First-principles data

thermal ALD of IrSi on Si-terminated IrSi(011) (axes b < a < c) from Ir(C2H4)2Cp, then SiH2Cl2 (doses: 10 Pa for 2 s then 100 Pa for 10 s, with 5 s purges) was studied in a mean-field microkinetic model on optB88-vdW//rev-vdW-DF2 (worse than guessing on published processes) (remark: this model missed its lab check; growth from the precursor alone may be false; the model has no sink for the precursor's carbon, so any that stays limits growth; some by-products' volatility is assumed; no growth of IrSi, with solid C favoured; that may be false, as this functional puts deposition too far uphill), where its net Ir deposition per ALD cycle at 100 °C equals 0.00 atoms/nm², its net Si deposition per ALD cycle at 100 °C equals 0.00 atoms/nm², its net Ir deposition per ALD cycle at 200 °C equals 0.0076 atoms/nm² and its net Si deposition per ALD cycle at 200 °C equals 0.0079 atoms/nm².
A Ga atom (bonded to 4 O; 2.75 Å from the defect) at an O vacancy holding two H (charge +2; as one H on metal and a hydroxyl; the missing O was bonded to 3 Ga; nearest metals Ga at 1.8 Å, Ga at 1.8 Å, Ga at 2.6 Å, Ga at 3.1 Å and Ga at 3.5 Å) in amorphous Ga2O3 was studied in LAK on r2SCAN geometries (remark: such values missed their lab check; a learned potential made the glass), where its ⁷¹Ga NMR quadrupolar coupling parameter C_Q equals -32.4 MHz.
The reaction SiH4 → SiH3* + H* (dissociative adsorption) on TiN(100) surface without adsorbates (1.16 nm² cell) was studied in rev-vdW-DF2//r2SCAN+rVV10 (remark: r2SCAN+rVV10 missed its lab check on barriers; its electronic state is in doubt), where its activation barrier from the adsorbed state equals 0.74 eV, its ETS − E(separated reactants) equals 0.38 eV, its Ea,rev equals 0.39 eV and its overall energy barrier (largest rise from any state to a later one) equals 0.74 eV.
Within rev-vdW-DF2//r2SCAN+rVV10, MoCl5 adsorbed on a full inhibitor layer of thiophene (bound by thiophene → C4H4S*; 2.7 per nm²), less one molecule per cell, on clean (110) facet of W (1.48 nm² cell) (remark: not checked against measurements) is found to have a molecular adsorption energy, E(surface + molecule) − E(surface) − E(molecule) of -4.03 eV.